Calculated properties

Task: estimate the LAK ΔSCF on r2SCAN geometries result for an O atom (neighbours Ga at 1.81 Å (which has 5 O), Zn at 1.92 Å (4 O), Zn at 1.93 Å (4 O); 3.36 Å from the defect) at an O vacancy (charge 0; the missing O was bonded to 2 In and 1 Ga; nearest metals Ga at 1.2 Å, In at 1.8 Å, In at 2.6 Å, Ga at 3.3 Å and Zn at 3.6 Å) in InGaZnO4 (amorphous, low density, 5.53 g/cm³) (remark: not checked against measurements; a learned potential made the glass).
Answer: EB(O 1s) − ⟨EB(O 1s, defect-free film)⟩ -1.14 eV